Formula  Space group  Case  Functional  Remark  Result
ordinary-density a-SiO2 constructed with a bond-switching algorithm  -  one NH3 molecule  transition-state theory on PBE0-D3(BJ) on r2SCAN+rVV10 geometries  not checked against measurements; the glass is a bond-switching model; uncertain by an order of magnitude or more; a real film may be far more permeable; in some cells a lower path may be missing  log10 of the permeation coefficient in mol/(m·s·Pa) (low-pressure limit, 200 °C, median of 5 cells) -21.4; log10 of the permeation coefficient in mol/(m·s·Pa) (low-pressure limit, 400 °C, median of 5 cells) -19.7; log10 of the permeation coefficient in mol/(m·s·Pa) (low-pressure limit, 900 °C, median of 5 cells) -17.8
H/Si(001)-(2×1), H-covered everywhere but the reaction site  -  reaction AsH2* + H* → AsH* + H2(g) (elimination from an adsorbed fragment; the group's H leaves with the other site's H, and its As atom bonds to that site) at the two atoms of one dimer (Si-AsH2 and Si-H), 2.36 nm² simulation cell  r2SCAN+rVV10  not checked against measurements; a structure isn't fully relaxed  E_a 2.49 eV; reverse barrier height with respect to the products in their adsorbed state 1.62 eV
InGaZnO4 in the amorphous state  -  O atom (of a hydroxyl; neighbours Zn at 1.94 Å (which has 4 O), Zn at 1.95 Å (4 O), In at 2.56 Å (4 O); H at 0.995 Å; 1.0 Å from the defect) at interstitial H (charge -1; as a hydroxyl; nearest metals Zn at 2.4 Å, Zn at 2.4 Å, Zn at 2.4 Å, Zn at 2.9 Å and Zn at 3.0 Å)  HSE06 ΔSCF on r2SCAN geometries  a learned potential made the glass; metals trap two of the electrons, and in HSE06 such forms are almost never as stable as charge +1; includes a lasting rearrangement of the glass; without the cell's charged background, about 0.2 eV higher per unit of positive charge  O 1s XPS binding energy shift vs. the mean over O atoms in the defect-free film 0.78 eV
monoclinic HfO2  P21/c  Si on Hf's site next to Ti on Hf's site, charge 0, C1 symmetry, local vibrational mode: the 2nd highest of 2, mainly a stretch of O-Si  r2SCAN  its lab check passed, but had no case like this; may lie within the host's longitudinal optical band  change in harmonic wavenumber when the defect's silicon-28 atom is replaced by silicon-30 -7.3 cm⁻¹; ¹⁶O → ¹⁸O isotope shift of the harmonic frequency for an O atom 1.66 Å from the defect Si atom -23.3 cm⁻¹